Computed values

formula & space group & functional & volume per atom [Å^3/atom] \\
\hline
LaLuO3 & No. 148 & HSE06 hybrid DFT & 15.6 \\